{"formula": "Sc4ZrAg5(110) surface", "sg": "P4/mmm", "case": "t_film = 4.7 Å", "xc": "r2SCAN+D3(BJ)-ATM", "density of states within about 0.2 eV of the Fermi energy [states/eV per atom]": 1.375}
{"formula": "NbNiAs(100) surface", "sg": "Pnma", "case": "t_film = 6.2 Å", "xc": "r2SCAN", "density of states within about 0.2 eV of the Fermi energy [states/eV per atom]": 0.694}
{"formula": "CaYPt2(110) surface", "sg": "P4/mmm", "case": "t_film = 4.9 Å", "xc": "HISS+SOC", "density of states within about 0.2 eV of the Fermi energy [states/eV per atom]": 0.439}
{"formula": "TiGe", "case": "(001) film, about 9 Å thick", "xc": "MS1", "density of states within about 0.2 eV of the Fermi energy [states/eV per atom]": 0.406}
{"formula": "Pd2AuIn2", "case": "(100) film, about 11 Å thick (on the ordered crystal's own axes), with Sb for the outermost In", "xc": "PBEsol", "density of states within about 0.2 eV of the Fermi energy [states/eV per atom]": 0.415}
{"formula": "TiNb3CN3", "sg": "R3m", "xc": "HSE03", "density of states within about 0.2 eV of the Fermi energy [states/eV per atom]": 0.294}
{"formula": "Ho2PdZn", "sg": "P4/mmm", "xc": "PBEsol", "density of states within about 0.2 eV of the Fermi energy [states/eV per atom]": 3.750, "average electron speed at the Fermi level [10⁵ m/s]": 0.997, "spin polarisation near the Fermi level [%]": -82.04, "largest on-site spin moment [Bohr magnetons]": 3.520}
{"formula": "Fe3Pt2Ni(010) surface", "sg": "C2/m", "case": "t_film = 7.9 Å", "xc": "PBEsol", "density of states within about 0.2 eV of the Fermi energy [states/eV per atom]": 0.756, "spin polarisation near the Fermi level [%]": -65.12, "largest on-site spin moment [Bohr magnetons]": 3.038}
{"formula": "HfPdCu(110) surface", "sg": "I4mm", "case": "t_film = 9.5 Å", "xc": "PBEsol", "density of states within about 0.2 eV of the Fermi energy [states/eV per atom]": 0.488}
{"formula": "Sc6PtCu5(010) surface", "sg": "Cmmm", "case": "t_film = 6.8 Å", "xc": "r2SCAN", "density of states within about 0.2 eV of the Fermi energy [states/eV per atom]": 0.812}
{"formula": "Zr3Ti3SiAs2", "sg": "P-62m", "case": "(10-10) surface, 6.0 Å film", "xc": "r2SCAN+SOC", "density of states within about 0.2 eV of the Fermi energy [states/eV per atom]": 1.126}
{"formula": "ZrS", "case": "(100) slab, thickness t ≈ 9 Å", "xc": "HSE06", "density of states within about 0.2 eV of the Fermi energy [states/eV per atom]": 0.421}
{"formula": "Ru2AgCu3(110) surface", "sg": "Amm2", "case": "t_film = 4.4 Å", "xc": "r2SCAN+SOC", "density of states within about 0.2 eV of the Fermi energy [states/eV per atom]": 0.711}
{"formula": "Pt4In", "sg": "I4/m", "xc": "HSE06", "density of states within about 0.2 eV of the Fermi energy [states/eV per atom]": 0.604}
{"formula": "YPd2Au8", "case": "(100) film, about 7 Å thick (on the ordered crystal's own axes), with Ag for the outermost Au", "xc": "MVS", "remark": "doubtful", "density of states within about 0.2 eV of the Fermi energy [states/eV per atom]": 0.383}
{"formula": "InTeS", "sg": "Cmcm", "xc": "HSE06", "density of states within about 0.2 eV of the Fermi energy [states/eV per atom]": 0.096}
{"formula": "BaCu2GaS4(100) surface", "sg": "I-42m", "case": "t_film = 6.3 Å", "xc": "HSE06", "density of states within about 0.2 eV of the Fermi energy [states/eV per atom]": 0.511}
{"formula": "Hf2VC3(110) surface", "sg": "I4/mmm", "case": "t_film = 6.7 Å", "xc": "rev-vdW-DF2", "density of states within about 0.2 eV of the Fermi energy [states/eV per atom]": 0.344}
{"formula": "Sc2Pd3Al(10-10) surface", "sg": "P-3m1", "case": "t_film = 3.9 Å", "xc": "r2SCAN", "density of states within about 0.2 eV of the Fermi energy [states/eV per atom]": 0.698}
{"formula": "Au3Sb2(11-20) surface", "sg": "R-3m", "case": "t_film = 5.9 Å", "xc": "HSE06", "density of states within about 0.2 eV of the Fermi energy [states/eV per atom]": 0.402}
{"formula": "L12 YbIn3(111) surface", "case": "t_film = 13.2 Å", "xc": "HSE06", "density of states within about 0.2 eV of the Fermi energy [states/eV per atom]": 0.494}
{"formula": "B2 ScZn(110) surface", "sg": "Pm-3m", "case": "t_film = 9.3 Å", "xc": "PBEsol", "density of states within about 0.2 eV of the Fermi energy [states/eV per atom]": 1.304}
{"formula": "La2NiGa6", "sg": "Fm-3m", "xc": "PBEsol", "density of states within about 0.2 eV of the Fermi energy [states/eV per atom]": 0.324}
{"formula": "CaPdIn2", "case": "(001) film, about 8 Å thick, with Sn for the outermost In", "xc": "r2SCAN", "density of states within about 0.2 eV of the Fermi energy [states/eV per atom]": 0.710}
{"formula": "OsOCl2", "sg": "Immm", "case": "two-dimensional crystal, thickness of 2 layers", "xc": "HSE06+D3(BJ)", "density of states within about 0.2 eV of the Fermi energy [states/eV per atom]": 0.175}
{"formula": "Ti2SiAsTe2", "sg": "P-4m2", "case": "two-dimensional crystal, 1 monolayer", "xc": "rVV10", "density of states within about 0.2 eV of the Fermi energy [states/eV per atom]": 0.364}
{"formula": "Hf5Fe4Zn", "sg": "P4/mmm", "xc": "HSE06", "remark": "doubtful", "density of states within about 0.2 eV of the Fermi energy [states/eV per atom]": 0.147}
{"formula": "SrMgAgZn(11-20) surface", "sg": "R3m", "case": "t_film = 9.3 Å", "xc": "BEEF-vdW", "density of states within about 0.2 eV of the Fermi energy [states/eV per atom]": 0.757}
{"formula": "PdSe(11-20) surface", "sg": "R3m", "case": "t_film = 5.3 Å", "xc": "r2SCAN", "density of states within about 0.2 eV of the Fermi energy [states/eV per atom]": 0.590}
{"formula": "Ti3Ga(111) surface", "sg": "Pm-3m", "case": "t_film = 9.2 Å", "xc": "HISS", "density of states within about 0.2 eV of the Fermi energy [states/eV per atom]": 0.768}
{"formula": "HfNiAl", "sg": "P-62m", "case": "(10-10) surface, 11.8 Å film", "xc": "v2-sregTM", "density of states within about 0.2 eV of the Fermi energy [states/eV per atom]": 0.578}
{"formula": "NiCu2Sn4(010) surface", "sg": "C2/m", "case": "t_film = 6.2 Å", "xc": "HSE12", "density of states within about 0.2 eV of the Fermi energy [states/eV per atom]": 0.365}